When Ru on the Mg site in ordered Mg0.5Zn0.5O (space group Pmc21) (ordered alloy) is calculated with DD-RSH-CAM, the distance from the Ru atom to its nearest neighbour, O (charge 0) is 2.11 Å and the displacement of the Ru atom from the lattice site (charge 0) is 0.11 Å.